- densified non-crystalline SiO₂, one triplet O2 molecule, diffusion bottleneck in a single cell, Si9O9 ring, centred 2.08 Å from the closest atom of the pristine glass, closest O···O contact 2.34 Å: PBE0-D3(BJ) on r2SCAN+rVV10 geometries (remark: not checked against measurements; the glass is a bond-switching model; the search can miss sites where the gas takes an electron or reacts; a lower path may be missing) barrier to permeation (highest point of the easiest path through the glass, relative to the free gas) 1.77 eV, barrier to diffusion (highest point of the easiest path through the glass, relative to the lowest site) 1.70 eV
- perovskite SrHfO3 with 2 La for Sr and 1 Sr vacancy in 8 formula units, lowest arrangement found, stress-free, space group Pm, pseudocubic axes a ≤ b ≤ c: PBEsol on r2SCAN+rVV10 geometries (remark: not checked against measurements) mean Born effective charge of La along a 4.22 e, mean Born effective charge of La along b 3.94 e, mean Born effective charge of La along c 3.79 e, mean Born effective charge of Sr along a 2.44 e, mean Born effective charge of Sr along b 2.50 e, mean Born effective charge of Sr along c 2.64 e
- InGaZnO₄ (IGZO) [P2/m, #10], O-site Se, cation-ordered structure, O site coordinated by 1 Ga + 3 In, average distance 2.15 Å, total magnetic moment 1 μB for q = +3 and 0 μB for q = +2, metastable configuration for q = +2: HSE06 (remark: it has rearranged away from the named sites; one charge is never the lowest (negative U); an unsure charge correction) transition level above valence band (+3/+2) 0.59 eV, transition level below conduction band (+3/+2) 2.43 eV
- C-substituted Pca2₁ ZrO₂, 3.12% of cation sites, fully relaxed Zr₃₁CO₆₄ supercell, one special quasi-random structure: PBEsol (remark: not checked against measurements) Hill bulk modulus 199 GPa, Hill shear modulus 96 GPa
- RuAl [Pm-3m], free-standing 2.32 nm thick (110) film, 11 atomic layers, 300 K, current along [001]: RPBE on rescaled r2SCAN geometries (remark: not checked against measurements; functionals differ widely on its moments) ballistic conductance per width (Fermi level shifted by -0.2 eV) 37.2 G₀/nm, ballistic conductance per width (Fermi level shifted by -0.1 eV) 36.5 G₀/nm, ballistic conductance per width (Fermi level shifted by +0.1 eV) 32.7 G₀/nm, ballistic conductance per width (Fermi level shifted by +0.2 eV) 29.1 G₀/nm
- ligand-exchange pathway from GaF₃ + Al(CH₃)₃ to Ga(CH₃)F₂ + Al(CH₃)₂F in the gas phase: ωB97X-D3(BJ) reaction entropy at 298 K and 1 bar 20.3 J/(mol K), zero-point contribution to the reaction enthalpy 3.4 kJ/mol
- reaction [CH3][N]1[Si]2[N]([CH3])[C]12[CH3]* → cyclo[C(CH3)N(CH3)SiN(CH3)]* on Ir(111): RPBE//rev-vdW-DF2 (remark: an earlier saddle may be higher; further bonds break past the saddle) activation barrier from the adsorbed reactant 2.03 eV
- (Mg, Si)-codoped w-AlN with Mg on 16.7% and Si on 16.7% of cation sites, fully relaxed Al₃₂Mg₈Si₈N₄₈ supercell, one special quasi-random structure: r2SCAN (remark: the same calculation in r2SCAN+rVV10 missed its lab check) optical permittivity perpendicular to c 4.22, optical permittivity along c 4.40
- SiBrI₂ on Si-terminated tetragonal WSi₂(112): rev-vdW-DF2 net Bader charge on the adsorbate -0.37 e, work function change on adsorption (one adsorbate per 1.24 nm²) -0.14 eV, highest harmonic wavenumber of the adsorbate 390 cm-1
- single O₂ molecule in an interstitial position in amorphous In₂O₃: HSE06 (relaxed in HSE06) (remark: a learned potential made the glass; not checked against measurements, and a related check on crystals missed) standard deviation over sites beside voids of the effective correlation energy U 0.56 eV
- HfO₂ (hafnium oxide) [Pca2₁, #29], F-C pair (F(O)–C(O)), lowest-energy configuration for each charge state: r2SCAN (remark: unreliable, as a carrier is only weakly bound; not checked against measurements) slope of the formation energy with tensile biaxial strain in the (001) plane (charge -3, Fermi level at the valence band top) -120 meV/%, slope of the formation energy with tensile strain under uniaxial stress along [100] (charge -3, Fermi level at the valence band top) 28 meV/%
- gaseous HfH2F2⁺, doublet, rearranged, cation of: difluorodihydridohafnium: ωB97X-D3(BJ) Hirshfeld charge on the Hf atom 1.17 e, Hirshfeld charge on each H atom 0.11 e, Hirshfeld charge on each F atom -0.19 e, Hirshfeld spin population on the Hf atom 0.96, Hirshfeld spin population on each H atom 0.01, Hirshfeld spin population on each F atom 0.01
- gaseous IrF5, name: iridium pentafluoride: ωB97M-V//ωB97X-D3(BJ) change in the cation's energy on relaxing from the neutral's geometry -0.32 eV, change in the anion's energy on relaxing from the neutral's geometry -0.49 eV
- Li5In4 [P-3m1], r2SCAN structure: HSE06 mean Fermi velocity 11.0 ×10⁵ m/s
- *TiCl₄ + *AlH₂ → *AlH₂Cl + *TiCl₃ on Al-terminated Al₃Ti(110): harmonic transition-state theory on RPBE//rev-vdW-DF2 log10 of the forward rate constant in s⁻¹ (200 °C, per site at unit coverages) 9.5, log10 of the forward rate constant in s⁻¹ (300 °C, per site at unit coverages) 10.1, log10 of the forward rate constant in s⁻¹ (400 °C, per site at unit coverages) 10.6, log10 of the backward rate constant in s⁻¹ (300 °C, per site at unit coverages) 8.7
- B4 zinc oxide, Na-Mg pair (Na(Zn)–Mg(Zn)), q = -1: r2SCAN Bader charge of O (one atom 1.3 Å from the defect's centre) -1.39 e, Bader charge of O (one atom 2.1 Å from the defect's centre) -1.36 e, Bader charge of O (mean over 2 atoms 2.7 Å from the defect's centre) -1.29 e, Bader charge of Zn (mean over 2 atoms 2.8 Å from the defect's centre) 1.26 e, Bader charge of O (mean over 2 atoms 3.1 Å from the defect's centre) -1.35 e, Bader charge of O (one atom 3.6 Å from the defect's centre) -1.29 e
- CH₃-terminated Si(111) (one CH₃ per top-layer Si), etch step (*Si)3Si(CH3) + H2O(g) + H2O(g) → (*Si)2Si(CH3)(OH) + *SiH + H2O(g) (H2O breaking the Si-Si back bond, with a second H2O as the proton's relay), simulation cell of 1.15 nm²: HSE06-D3(BJ)//r2SCAN+rVV10 with a ωB97M-V cluster correction (remark: r2SCAN+rVV10 missed its lab check on barriers; a higher saddle may lie on the way; the saddle covers only a later part of the step; the saddle covers only part of the step) reverse barrier (from the adsorbed products) 2.72 eV
- native cobalt oxide, modelled as wurtzite CoO(0001) with 5.7 bridging OH/nm², H2 adsorbed on a full inhibitor layer of aniline (bound by aniline + OH* → C6H6N* + H2O; 3.6 per nm²), A = 1.40 nm² per cell: transition-state theory on optB88-vdW//r2SCAN+rVV10 (remark: r2SCAN+rVV10 missed its lab check on layers' densities and losses; includes a rearrangement of the surface; the reference surface relaxed to a lower form; this method nearly closes the oxide's gap) log10 of the rate constant of molecular desorption in s⁻¹ (150 °C) 12.0, log10 of the rate constant of molecular desorption in s⁻¹ (250 °C) 12.2, log10 of the rate constant of molecular desorption in s⁻¹ (350 °C) 12.4, log10 of the rate constant of molecular desorption in s⁻¹ (450 °C) 12.5
- epitaxial Al₀.₂₅Ga₀.₇₅As constrained to the in-plane lattice of its GaAs(001) substrate, Ga atom (bonded to 4 As at 2.45 to 2.46 Å; 7.8 Å into the GaAs from the interface) in a stack: HSE06 (remark: one small model of the interface; the alloy is an ordered stand-in) intrinsic-atomic-orbital (IAO) charge of Ga (ground state) 0.08 e
- a-InGaZnO (In:Ga:Zn = 5:1:6), 90 O atoms, quenched sample no. 3, free of defects: r2SCAN (remark: not checked against measurements; a learned potential made the glass) mean initial-state O 1s binding-energy shift (of the 8 bonded to 3 In and 1 Zn, relative to the mean of all) 0.15 eV, mean initial-state O 1s binding-energy shift (of the 6 bonded to 4 In, relative to the mean of all) 0.17 eV, mean initial-state O 1s binding-energy shift (of the 5 bonded to 1 In, 1 Ga and 2 Zn, relative to the mean of all) 0.40 eV, mean initial-state O 1s binding-energy shift (of the 4 bonded to 1 In and 2 Zn, relative to the mean of all) -0.34 eV, mean initial-state O 1s binding-energy shift (of the 11 bonded to 1 In and 3 Zn, relative to the mean of all) -0.02 eV, mean initial-state O 1s binding-energy shift (of the 3 bonded to 3 Zn, relative to the mean of all) -0.43 eV
- amorphous Si₄₀O₇₀ (SiOₓ, x = 1.75), reaction Si-O + NH3 → Si-NH2 + H-O of one molecule with one Si-O bond, single reaction site picked for a low TS: breaking bond 1.63 Å, first shell of attacked Si 4 O, first shell of leaving O 2 Si, angle at leaving atom 140°: r2SCAN on r2SCAN+rVV10 geometries (remark: barely checked against measurements; the glass is a bond-switching model; probably about 0.2 eV too low, to judge by coupled cluster on molecules) transition-state energy (relative to the free gas and the empty glass) 0.64 eV, activation barrier (from the molecule's lowest state beside the bond) 1.04 eV
- dissociation of adsorbed CH₃C(CH)CH₂ into adsorbed CH₃C(CH)CH and H on Mo(110): harmonic transition-state theory on RPBE//rev-vdW-DF2 log10 of the forward rate constant in s⁻¹ (200 °C) 10.4, log10 of the forward rate constant in s⁻¹ (300 °C) 10.9, log10 of the forward rate constant in s⁻¹ (400 °C) 11.3, log10 of the backward rate constant in s⁻¹ (300 °C, per site at unit coverages) 6.0
- TiSi₂ (titanium disilicide) [Fddd, #70], native Si interstitial, lattice parameters ordered a < b < c: r2SCAN + transition-state theory with r2SCAN vibrations (remark: this method missed its lab check on diffusion in compounds) log10 of the defect's own diffusion coefficient in cm²/s at 300 °C (along b) -5.9
- rutile TiO₂, epitaxial (001) film fully strained on RhO₂, P42/mnm phase: LDA (remark: not checked against measurements) strain energy relative to the stress-free cell 57.4 meV per formula unit, mean in-plane stress (positive if tensile) -11.7 GPa, imposed biaxial strain (positive if tensile) -2.71 %
- gas-phase dissociative ionization e⁻ + Si(OH)3(OMe) → Si(OH)3 + OCH3⁺ (rearranged) + 2 e⁻: PBE0-D3(BJ)//ωB97X-D3(BJ) (remark: not checked against measurements) thermochemical threshold energy at 0 K 12.36 eV
- *TaF₅ + *SiCl₃ → *TaF₄ + *SiCl₃F on Si-terminated TaSi₂(10-12): harmonic transition-state theory on optB88-vdW//rev-vdW-DF2 (remark: the same calculation in rev-vdW-DF2 missed its lab check on barriers; further bonds break past the saddle) log10 of the forward rate constant in s⁻¹ (200 °C, per site at unit coverages) 2.1, log10 of the forward rate constant in s⁻¹ (300 °C, per site at unit coverages) 3.8, log10 of the forward rate constant in s⁻¹ (400 °C, per site at unit coverages) 5.0, log10 of the backward rate constant in s⁻¹ (300 °C, per site at unit coverages) 5.2
- amorphous In-Ga-Zn oxide (In:Ga:Zn = 1:3:6), In atom (neighbours O at 2.03, 2.06, 2.09 and 2.14 Å; nearest metal Zn at 3.19 Å; 5.13 Å from the defect) at an O vacancy (charge +1; the missing O was bonded to 4 Zn; nearest metals Zn at 1.9 Å, Zn at 2.0 Å, Zn at 2.3 Å, Zn at 2.5 Å and Zn at 2.6 Å): LAK on r2SCAN geometries (remark: a learned potential made the glass; it may ionize in a larger cell; this form is never the stable one in HSE06) net s spin on the atom (in its PAW sphere) 0.005 electrons, net p spin on the atom (in its PAW sphere) 0.001 electrons, net d spin on the atom (in its PAW sphere) 0.000 electrons
- Cu on Se's site in free-standing monolayer 2H-MoSe2: rev-vdW-DF2 (remark: such values missed their lab check) transition level above valence band (+1/0) 0.38 eV, transition level below conduction band (+1/0) 1.11 eV, transition level relative to the vacuum level (+1/0) -5.15 eV, transition level above valence band (0/-1) 1.26 eV, transition level below conduction band (0/-1) 0.24 eV, transition level relative to the vacuum level (0/-1) -4.28 eV
- (B, Gd)-codoped w-AlN with B on 16.7% and Gd on 16.7% of cation sites, fully relaxed, single Al₃₂B₈Gd₈N₄₈ SQS, single domain: r2SCAN+rVV10 (remark: not checked against measurements) elastic constant C11 252 GPa, elastic constant C12 110 GPa, elastic constant C13 114 GPa, elastic constant C33 285 GPa, elastic constant C44 93 GPa
- the gas-phase ligand exchange AlCl3 + Si2H6 → AlHCl2 + SiH3SiH2Cl: transition-state theory with Eckart tunneling on ωB97M-V//ωB97X-D3(BJ) (remark: not checked against measurements) log10 of the reaction probability per collision (100 °C, high-pressure limit) -13.8, log10 of the reaction probability per collision (200 °C, high-pressure limit) -11.9, log10 of the reaction probability per collision (300 °C, high-pressure limit) -10.7, log10 of the reaction probability per collision (400 °C, high-pressure limit) -9.8
- gas-phase reaction Si(tBu)F3 → SiF3 + tBu: PBE0-D3(BJ) Si-C distance to the leaving ligand in the reactant 1.850 Å, total Wiberg-Mayer bond order to the leaving ligand 0.81, relaxed force constant of the bond that breaks 300 N/m, Bader charge on the leaving ligand in the reactant -0.64 e, electronic dissociation energy to unrelaxed fragments 409 kJ/mol
- CoSi₂ (cobalt disilicide) [Fm-3m, #225], native Si interstitial: PBEsol (remark: the same calculation in r2SCAN missed its lab check on diffusion in compounds; its lowest form is Si on Co's site plus Co interstitial) migration barrier 2.69 eV, activation energy of diffusion, formation plus migration (stoichiometric crystal at 300 °C) 3.97 eV, migration barrier counted from the lowest metastable state on its path 1.79 eV